{"formula": "RbGaSbH", "sg": "No. 156", "case": "point defect Bi_{Sb}, 1-in-9 replacement", "xc": "hybrid DFT (HSE06)", "calculated maximum bandgap in the neighbourhood of the Fermi energy [eV]": 1.226, "calculated HOMO-LUMO gap [eV]": 1.226}
{"formula": "BaCa", "sg": "R-3m", "xc": "DFT (r2SCAN)", "density of states N(E) averaged over approximately EF ± 0.4 eV [states/eV per atom]": 1.401}
{"formula": "WMo3Se3Te5", "sg": "No. 1", "case": "point defect Mo_{Te}× (site 2 of 5), 24-atom supercell", "xc": "r2SCAN+rVV10", "average displacement of first-nearest-neighbor atoms away from the defect site [Å]": -0.080, "largest displacement of a host atom [Å]": 0.182}
{"formula": "Ti3MoPt(001) slab", "sg": "No. 63", "case": "slab thickness = 4.4 Å", "xc": "DFT (LDA)", "density of states N(E) averaged over approximately EF ± 0.2 eV [states/eV per atom]": 1.102}
{"formula": "Mg4In3Ga", "sg": "No. 123", "xc": "DFT (r2SCAN)", "calculated Eg [eV]": 0.0}
{"formula": "Ta3V2C5(100) slab", "sg": "No. 12", "case": "slab thickness = 8.9 Å", "xc": "PET-OMAD-S (machine-learned potential)", "surface energy σ [J/m^2]": 3.5}
{"formula": "In3Al2P3Sb2", "sg": "Cm", "case": "(010) surface, 6.3 Å film", "xc": "HSEsol", "CBM depth below vacuum [eV]": 4.6}
{"formula": "Cd3Zn2SeTe4", "sg": "Imm2", "case": "(010) surface, 4.4 Å film", "xc": "DFT (PBEsol)", "ionization potential [eV]": 5.3}